Calculated properties

- an isolated pair of neutral N and Sc atoms, lowest electronic state found, head-on collision, by centre-of-mass energy: scalar-relativistic ωB97M-V (remark: not checked against measurements) distance of closest approach (at 3000 eV) 0.209 Å
- pair of neutral V and Ni atoms in vacuum, lowest electronic state found, head-on collision, by centre-of-mass energy: scalar-relativistic PBE0 (remark: not checked against measurements) distance of closest approach (at 1000 eV) 0.513 Å, distance of closest approach (at 3000 eV) 0.3542 Å
- pair of neutral Mn and Y atoms in vacuum, lowest electronic state found, head-on collision, by centre-of-mass energy: scalar-relativistic CCSD(T) (remark: not checked against measurements; less sure, as one determinant describes the pair poorly) distance of closest approach (at 1 eV) 2.059 Å, distance of closest approach (at 3 eV) 1.740 Å
- an isolated pair of neutral As and Pd atoms, lowest electronic state found, head-on collision, by centre-of-mass energy: scalar-relativistic CCSD(T) (remark: not checked against measurements) distance of closest approach (at 1 eV) 1.796 Å, distance of closest approach (at 3 eV) 1.709 Å, distance of closest approach (at 10 eV) 1.549 Å, distance of closest approach (at 30 eV) 1.350 Å, distance of closest approach (at 100 eV) 1.108 Å, distance of closest approach (at 300 eV) 0.880 Å